Computed values

amorphous Hf0.5Zr0.5O2 on amorphous SiO2, Zr atom (bonded to 1 H at 1.94 Å and 6 O at 2.13 to 2.67 Å; bonded to the added H; 5.5 Å into the amorphous Hf0.5Zr0.5O2 from the interface) at interstitial H (charge -2; spin moment 1 μB; 4.5 Å into the amorphous Hf0.5Zr0.5O2 from the interface) in a stack by PBEsol ΔSCF on HSE06 geometries (remark: atoms' shifts narrowly missed their lab check; one small model of the interface; includes a wider rearrangement of the stack) => initial-state part of the Zr 3d shift (relative to the mean line inside the amorphous Hf0.5Zr0.5O2 without the defect) -0.41 eV, final-state (screening) part of the Zr 3d shift (relative to the mean line inside the amorphous Hf0.5Zr0.5O2 without the defect) -0.69 eV
α-Al2O3 (R-3c), Hf on Al's site next to Zr on Al's site, charge 0, atom: Zr with 6 O at 2.08 to 2.19 Å and 1 Hf at 2.60 Å, part of the defect by r²SCAN ΔSCF (remark: such values missed their lab check, which had only other elements) => initial-state part of the Zr 3d shift (relative to Zr on Al's site at charge +1) -2.98 eV